DFT results

[TASK] sulfur vacancy with added NH near the interface of amorphous HfO2 on monolayer WS2, distance to interface 1 = 1.5 Å, in 1L-WS2 (remark: one site in one model; the passivant doesn't stay bonded at the defect; includes a wider rearrangement of the stack; the same calculation in HSE06 missed its lab check): defect level (+1/0) above the valence band edge of monolayer WS2 = 0.36 eV